First-principles data

1. aqueous oxidation of the Si-Si bond of Si(SiH3)(SnH3)(OH)-SiH3 (a cluster model of SiGeSn) by HO2⁻, 3 extra explicit H2O, [etchant] = 1 M, multistep oxidation pathway: ωB97M-V/SMD//B3LYP-D4 (remark: this method missed its lab check) Gibbs free energy of association of the separated reactants into the reactant complex at 25 °C -15.7 kJ mol⁻¹, G_rel of the 1st TS (forming Si–O bond, 25 °C, zero at separated reactants) 26.5 kJ mol⁻¹, intermediate Gibbs free energy w.r.t. reactants at infinite separation (unbroken bond, 25 °C) 7.7 kJ mol⁻¹, Gibbs free energy of TS2 (Si–O bond formation, Si–Si and O–O bond cleavage, 3 H transfers) relative to the separated reactants at 25 °C 35.5 kJ mol⁻¹, product-complex free energy at 25 °C, referenced to the free reactants -529.3 kJ mol⁻¹
2. wet-etch step in which aqueous HF2⁻ breaks the In-O bond of the In2O3 cluster model In(OH)F(H2O)-OIn(OH)2(H2O), pathway with the entering group first bound to the metal, at 1 M etchant with 3 more explicit waters: PBE0-D3(BJ)/SMD//B3LYP-D4 (remark: this method missed its lab check; includes the metal's uptake of water; the metal may hold too few waters; forms with a further bridge, which can be much lower, were left out) Gibbs free energy of association of the separated reactants into the reactant complex at 25 °C -57.1 kJ mol⁻¹, G(TS1) − G(separated reactants) for In-F formation and In-O cleavage at 25 °C -14.2 kJ mol⁻¹, intermediate free energy referenced to the free reactants (bond not yet broken, entering group other than water bonded to the metal, 25 °C) -70.6 kJ mol⁻¹, product-complex free energy at 25 °C, referenced to the free reactants -38.6 kJ mol⁻¹